DFT results

Q: What does r2SCAN+U give for double perovskite NiMnIn₂O₆?
A: The calculated energy gap is 1.78 eV.

Task: estimate the G0W0 from r2SCAN, before the exciton result for Al1 F8 Li1 Mg2 in Cmm2.
Answer: calculated fundamental gap from G0W0 without electron–hole interaction 12.19 eV

Task: estimate the r²SCAN result for Li7Ir6In3 in R-3m.
Answer: mass per unit volume 11.16 g cm⁻³, E_coh 3.97 eV atom⁻¹ and D(E_F) 0.44 per eV per atom

Task: estimate the HSE result for Hf1 Ir3 Sb3 Zr2 in P3m1.
Answer: calculated min. direct gap 2.15 eV